According to r²SCAN+rVV10 fit to orders, ordered CrSBr0.5Cl0.5 [P3m1, #156] (transition: Curie) has a θ_CW (fit to energies of magnetic configurations) of 546 K and a magnon bandwidth from energy mapping of 140 meV. According to r²SCAN+rVV10 with independent particles and HSE06's gap, where absorption reaches 1 per μm, ordered CdGe0.5Si0.5As2 [I-4, #82] (gap: HSE06, wavelength: 827, thickness: 500) has a threshold energy hν for an absorption coefficient of 1 per micron of 1.25 eV. According to r²SCAN, CsSbP2O7 [P312] has an average volume per atom of 16 Å^3/atom. According to HSE06, Ag3BiS3 [R-3] has a theoretical E_g (direct) of 1.96 eV. At the PBE level, CeNi6Al3 [P6/mmm] shows a total magnetic moment per atom of 0.0 μ_B/atom. According to PBE, CrAsTe [P213] has a formation enthalpy of -0.1 eV/atom. According to r²SCAN+U, CoAsO4 [I4_1md, #109] has a shear modulus of elasticity of 126 GPa and a Young's modulus of 323 GPa. According to r²SCAN+rVV10, WCl6 (tungsten hexachloride) [R3m, #160] has a total magnetic moment per atom of 0.0 μ_B/atom.